First-principles data

With a dielectric-dependent hybrid with spin–orbit coupling, we obtain for the junction between Ca0.5Pb0.5Hf0.75Ti0.25O3 and BiLuO3, (001) orientation, at the in-plane lattice constant of LaAl0.25Lu0.75O3 a hole barrier from the first layer into the second of -0.027 eV, a calculated first layer's gap of 3.356 eV and a calculated second layer's gap of 3.550 eV.

With a dielectric-dependent hybrid with spin–orbit coupling, we obtain for the junction between LaAl0.25Lu0.75O3 and Ba0.5Sr0.5HfO3, (001) orientation, at the in-plane lattice constant of Ba0.5Sr0.5HfO3 a hole barrier from the first layer into the second of 0.833 eV, a calculated first layer's gap of 6.322 eV and a calculated second layer's gap of 6.000 eV.

With HSE06 with spin–orbit coupling, we obtain for the junction between CdSTe (25% Te) and AlPSb (75% Sb), (110) orientation, at the in-plane lattice constant of MgS0.625Te0.375 a hole barrier from the first layer into the second of -0.957 eV, a calculated first layer's gap of 1.415 eV and a calculated second layer's gap of 1.288 eV.

Calculations on the junction between lead hafnate and Ba0.5Pb0.5Sn0.5Ti0.5O3, (001) orientation, at the in-plane lattice constant of PbHfO3 with a dielectric-dependent hybrid with spin–orbit coupling yield a hole barrier from the first layer into the second of 0.656 eV, a calculated first layer's gap of 3.484 eV and a calculated second layer's gap of 4.046 eV.

With a dielectric-dependent hybrid with spin–orbit coupling, we obtain for the junction between yttrium scandate and K0.5Na0.5TaO3, (001) orientation, at the in-plane lattice constant of K0.5Na0.5TaO3 a hole barrier from the first layer into the second of 0.134 eV, a calculated first layer's gap of 6.735 eV and a calculated second layer's gap of 3.946 eV.

Calculations on Al0.375Ga0.625N/In0.0625Al0.6875Ga0.25N on AlN(0001) with HSE06 with spin–orbit coupling (remark: this method failed a lab check: barrier for holes) yield a hole barrier from the first layer into the second of 0.012 eV.

With a dielectric-dependent hybrid with spin–orbit coupling, we obtain for BaHf0.25Ti0.75O3/BaSnO3 on BaSnO3(001) a hole barrier from the first layer into the second of 0.665 eV, a calculated first layer's gap of 3.290 eV and a calculated second layer's gap of 3.031 eV.

Calculations on the junction between barium titanate and calcium stannate, (001) orientation, at the in-plane lattice constant of CaSnO3 with a dielectric-dependent hybrid with spin–orbit coupling yield a hole barrier from the first layer into the second of 1.075 eV, a calculated first layer's gap of 3.199 eV and a calculated second layer's gap of 4.986 eV.